First-principles data

transition-state theory on r²SCAN+rVV10 run on methyl-modified amorphous SiO2 (SiOCH surrogate, 2.8 Si-CH3 and 1.4 OH groups/nm²) with O-H* converted to O-WF5* by WF6 through HF elimination, reaction WF5* + H2 → WHF4* + HF, A = 1.45 nm², P = 10 Pa (remark: not checked against measurements; one patch of a glass that a learned potential made; the slab may have a lower form) finished: log10 of the net rate per site in s⁻¹ at 150 °C, ignoring competing reactions = -18.4, log10 of the net rate per site in s⁻¹ at 250 °C, ignoring competing reactions = -14.5, log10 of the net rate per site in s⁻¹ at 350 °C, ignoring competing reactions = -11.8, log10 of the net rate per site in s⁻¹ at 450 °C, ignoring competing reactions = -9.9